First-principles data

When a Zn atom (bonded to 3 O; to 4 O without the defect; 2.47 Å from the defect) at an O vacancy (charge 0; the missing O was bonded to 4 Zn; nearest metals Zn at 1.5 Å, Zn at 1.8 Å, Zn at 1.9 Å, Zn at 2.5 Å and Zn at 3.3 Å) in a-Ga-Zn-O (cation ratio Ga:Zn = 1:5) is calculated with HSE06 on r2SCAN geometries (remark: such values missed their lab check; a learned potential made the glass), the nuclear quadrupole coupling constant C_Q of ⁶⁷Zn is 44.1 MHz.
When a Zn atom (bonded to 4 O; 3.50 Å from the defect) at an O vacancy holding one H (charge +1; as H on metal; the missing O was bonded to 2 In and 1 Zn; nearest metals Zn at 1.8 Å, In at 2.0 Å, In at 2.3 Å, In at 3.2 Å and Zn at 3.5 Å) in amorphous In-Zn oxide (In:Zn = 1:2) is calculated with r²SCAN (remark: such values missed their lab check; a learned potential made the glass), the nuclear quadrupole coupling constant C_Q of ⁶⁷Zn is -23.4 MHz and the electric field gradient asymmetry parameter is 0.20.
We ran LAK on r2SCAN geometries on a Zn atom (bonded to 4 O; 2.57 Å from the defect) at interstitial H (charge +1; as a hydroxyl; nearest metals Zn at 2.3 Å, Zn at 2.3 Å, Zn at 2.6 Å, Zn at 2.6 Å and Zn at 2.7 Å) in a-In-Zn-O (cation ratio In:Zn = 1:5) (remark: such values missed their lab check; a learned potential made the glass; the sign means little, as η is near 1) and found that its nuclear quadrupole coupling constant C_Q of ⁶⁷Zn is 23.0 MHz.
We ran LAK on r2SCAN geometries on a Zn atom (bonded to 4 O; 3.30 Å from the defect) at an O vacancy holding one H (charge +1; as H on metal; the missing O was bonded to 2 Ga and 1 Zn; nearest metals Ga at 2.1 Å, Zn at 2.3 Å, Ga at 2.4 Å, Ga at 3.0 Å and Zn at 3.2 Å) in a-Ga-Zn-O (cation ratio Ga:Zn = 1:2) (remark: such values missed their lab check; a learned potential made the glass; includes a lasting rearrangement of the glass; the sign means little, as η is near 1) and found that its nuclear quadrupole coupling constant C_Q of ⁶⁷Zn is 18.2 MHz.
When a Zn atom (neighbours O at 1.86, 1.90, 1.99 and 2.21 Å; nearest metal Zn at 2.68 Å; 2.4 Å from the defect) at interstitial H (charge +1; as a hydroxyl; nearest metals Zn at 2.4 Å, Zn at 2.4 Å, Zn at 2.4 Å, Zn at 2.7 Å and Ga at 2.7 Å) in a-Ga-Zn-O (cation ratio Ga:Zn = 1:1) is calculated with r²SCAN (remark: such values missed their lab check; a learned potential made the glass), the nuclear quadrupole coupling constant C_Q of ⁶⁷Zn is 32.9 MHz and the electric field gradient asymmetry parameter is 0.46.
When a Zn atom (bonded to 4 O; 2.49 Å from the defect) at interstitial H (charge +1; as a hydroxyl; nearest metals Zn at 2.4 Å, Zn at 2.4 Å, Zn at 2.5 Å, Zn at 2.5 Å and In at 3.0 Å) in a-In-Zn-O (cation ratio In:Zn = 1:3) is calculated with LAK on r2SCAN geometries (remark: such values missed their lab check; a learned potential made the glass; includes a lasting rearrangement of the glass), the nuclear quadrupole coupling constant C_Q of ⁶⁷Zn is -18.1 MHz.
We ran HSE06 on r2SCAN geometries on a Zn atom (bonded to 4 O; 2.05 Å from the defect) at an O vacancy with one H 4.0 Å away (charge -1; as H on metal; the missing O was bonded to 2 Ga and 2 Zn; the metals nearest to the vacant site are Ga at 1.3 Å, Zn at 1.8 Å, Zn at 2.0 Å, Zn at 3.1 Å and Ga at 3.6 Å) in amorphous 1:3:6 indium-gallium-zinc oxide (remark: such values missed their lab check; a learned potential made the glass; metals trap two of the electrons, and in HSE06 such forms are almost never as stable as charge +1; includes a lasting rearrangement of the glass; the sign means little, as η is near 1) and found that its nuclear quadrupole coupling constant C_Q of ⁶⁷Zn is 19.8 MHz.
When a Zn atom (bonded to 5 O; to 4 O without the defect; 2.30 Å from the defect) at interstitial H (charge -1; as a hydroxyl; nearest metals Zn at 2.3 Å, Zn at 2.4 Å, Ga at 2.7 Å, Zn at 2.9 Å and Ga at 3.0 Å) in amorphous 2:1:3 indium-gallium-zinc oxide is calculated with LAK on r2SCAN geometries (remark: such values missed their lab check; a learned potential made the glass; it may ionize in a larger cell; metals trap two of the electrons, and in HSE06 such forms are almost never as stable as charge +1), the nuclear quadrupole coupling constant C_Q of ⁶⁷Zn is -13.1 MHz.